First-principles data

Compound & Symmetry & System & Functional & Remark & Result \\
\hline
triclinic Au3LaGe & #1 & antimony at the germanium position, 1/7 substitution & r²SCAN & doubtful: it includes the strain energy of another functional's geometry & substitution energy 0.12 eV \\
monoclinic PtHgCl6 & #12 & sheet, 2-layer slab & SCAN+rVV10 & - & cleavage energy 0.25 J/m² \\